Crystal & Symmetry & Method & Maximum local spin magnetic moment μ$_{spin}$ within a sphere [Bohr magnetons] \\
\hline
MoOF & #12 & r²SCAN+U+rVV10 & 1.70 \\
Rb$_3$Mg$_2$MnCl$_9$ & #164 & r²SCAN+U+rVV10 & 4.48 \\
UTe2Cl2 & C2/m & r²SCAN+rVV10 & 2.13 \\
NbMn$_3$ & #166 & r²SCAN & 3.20 \\